[DFT (PBEsol)] K3Ag3Os3I2Cl16 (P1), far pair: net spin magnetic moment per cell = 6 μ_B, largest on-site spin moment = 1.119 μ_B, E_int of the pair (< 0 for attraction) = -0.002 eV
[DFT (PBEsol)] Ba2NiGe (#160), (11-20) surface plane, 8.5 Å slab: specific surface energy = 0.59 J/m^2
[rVV10] SnPtS2Se2 (#8), two-dimensional crystal, 4-layer stack (remark: doubtful): CBM depth below vacuum = 4.86 eV
[PET-MAD-S 1.6 (machine-learned potential)] Ta2W4CN5 (#156), neutral vacant carbon site, vs. pure elements, 48 atoms/cell: formation energy = 1.09 eV
[PET-OMAD-S (machine-learned potential)] YAu8Al2 (#12): heat of formation = -0.43 eV per atom
[DFT (PBEsol)] Ga3Al2N2P3 (I-4m2): Voigt–Reuss–Hill shear modulus = 61.33 GPa, VRH-averaged elastic modulus E = 155.8 GPa, C11 = 209.5 GPa, C12 = 52.41 GPa, C13 = 86.04 GPa, C33 = 151.4 GPa
[MACE-MPA-0 (machine-learned potential)] Nb5Pt (#65): volume = 17.7 Å³ per atom
[optB88-vdW] LaRuIrP2 (#129), neutral hydrogen interstitial, vs. pure elements, 30 atoms/cell (remark: doubtful: it includes the strain energy of another functional's geometry): formation energy = 0.63 eV
[r2SCAN meta-GGA] In6O (#166) (remark: doubtful): density of states N(E) averaged over approximately EF ± 0.4 eV = 0.255 states/eV per atom
[r2SCAN meta-GGA] CoAgCu6 (#123), nickel substitutional on cobalt, substituted fraction x = 1/4: density of states N(E) averaged over approximately EF ± 0.4 eV = 0.339 states/eV per atom, electron spin polarization in an energy window around EF = -15.03 %, net spin magnetic moment per cell = 4.823 μ_B, largest on-site spin moment = 1.788 μ_B
[HSE06 hybrid DFT] Sc2GeSe4 (#160), bromine substitutional on selenium (site 1 of 4), substituted fraction x = 1/16: calculated max. energy gap near EF = 0.650 eV, calculated electronic gap between occupied and empty levels = 0.000 eV
[DFT (PBEsol)] orthorhombic Co2Si, ruthenium substitutional on cobalt (site 2 of 2), substituted fraction x = 1/16: lattice constant a = 4.819 Å, b = 3.697 Å, lattice parameter c = 7.027 Å, average distance from the impurity site to the 13 nearest atoms = 2.543 Å, relative change in mean atomic volume = 1.782 %
[TPSS] Ba2SrCaTe4 (P2/m): heat of formation = -1.84 eV per atom
[r2SCAN meta-GGA] CaIr2O6 (#162), (10-11) surface plane, 13.2 Å slab (remark: doubtful): largest on-site spin moment = 0.880 μ_B
[HSE06 hybrid DFT] α-PbO2-type MnF2, neutral vacant manganese site, 24-atom supercell, F-rich conditions: formation energy = -3.65 eV
[MGGAC] Ga3NAsSb (#8), (010) surface plane, 7.6 Å slab: E_vac − E_VBM = 5.51 eV
[LAK] Na2LiRhH6 (#225), (110) surface plane, 10.2 Å slab: CBM depth below vacuum = 2.43 eV
[HSE06 hybrid DFT] ZrRuRhGa (#216), (110) surface plane, 4.4 Å slab: calculated energy gap = 0.00 eV
[PET-MAD-S 1.6 (machine-learned potential)] NbSn2 (#70): bulk elastic modulus = 91 GPa
[DFT-LDA] ZrSe2Br2 (#12), niobium substitutional on zirconium, substituted fraction x = 1/10: net spin magnetic moment per cell = 1.002 μ_B, largest on-site spin moment = 0.486 μ_B
[DFT (PBEsol)] Fr3OI (#194), (10-10) surface plane, 21.1 Å slab: specific surface energy = 0.08 J/m^2
[DFT (PBEsol)] AgCd2GaO4 (#121): volume = 14.7 Å³ per atom
[r2SCAN meta-GGA] hexagonal PtSn: calculated energy gap = 0.00 eV; vs experiment: band gap = 0 eV (B8_1, a metal, no gap)
[r2SCAN meta-GGA] FeAuSb4 (#10), (110) surface plane, 12.5 Å slab: calculated energy gap = 0.00 eV